DFT results

W at the Σ5 (001) twist grain boundary in bcc Mo, substituting for Mo, 1.01 solute atoms per nm² / DFT (r2SCAN) (remark: the solute's site lies off the boundary plane) / shortest W-Mo distance: 2.69 Å / Bader charge of the W solute: -0.16 e / expansion normal to the boundary, relative to the clean one: 0.00 Å